Computed values

When RbHg2BSe4 in I222 is calculated with r²SCAN+rVV10, the nearest neighbours (B–Se) is 2.08 Å, the nearest neighbours (Hg–Se) is 2.51 Å and the nearest neighbours (Rb–Se) is 3.48 Å.
We ran r²SCAN+rVV10 on AuBa2P in Fm-3m, No. 225 and found that its nearest neighbours (Ba–Au) is 3.39 Å and its nearest neighbours (Ba–P) is 3.39 Å.
We ran r2SCAN on Ca6LaZn2 in C2/m and found that its nearest neighbours (Ca–Zn) is 3.11 Å and its nearest neighbours (La–Zn) is 3.31 Å.
We ran r2SCAN on InMgZn17 in R3m, No. 160 and found that its nearest neighbours (Zn–Zn) is 2.52 Å, its nearest neighbours (Zn–In) is 2.87 Å and its nearest neighbours (Mg–Zn) is 3.00 Å.